4H-SiC(000-1), with one H on each top C atom, etch step (*Si)3CH + H(g) → (*Si)2CH2 + *Si• (H• breaking the C-Si back bond, from the C side), 0.98 nm² cell by r²SCAN+rVV10 (remark: on the hexagonally stacked one of this polytype's two terraces; charges from the smooth valence density) -> Bader charge of the reacting Si atom at the transition state 2.66 e, Bader charge of the reacting C atom at the transition state -1.81 e, Bader charge of the reacting H atom at the transition state -0.09 e
(0001)-oriented β-Si3N4 capped with Cl and NH at respective areal densities of 6.0 and 6.0 per nm², etch step (*N)SiCl3 + Cl2(g) → *NCl + SiCl4(g) (Cl2 breaking the last Si-N back bond; once the site has reacted with 2 HCl), lateral cell size: 1.50 nm² by r²SCAN+rVV10 (remark: includes the strain of a crowded layer; charges from the smooth valence density) -> Bader charge of the reacting Si atom at the transition state 2.79 e, Bader charge of the reacting N atom at the transition state -1.79 e
α-cristobalite SiO2(101) with 4.9 single silanols per nm², reaction O-SiH2I* + N2O → O-SiHI(OH)* + N2 (oxidant's insertion; following O-H* + SiH2I2 → O-SiH2I* + HI; the grafted Si is bonded to one O of the surface), 1.63 nm² cell by r²SCAN+rVV10 (remark: charges from the smooth valence density) -> Bader charge on the reacting Si atom in the transition state 2.76 e, Bader charge on the reacting H atom in the transition state -0.40 e, Bader charge on the reacting N atom in the transition state 0.07 e, Bader charge on the reacting O atom in the transition state -0.63 e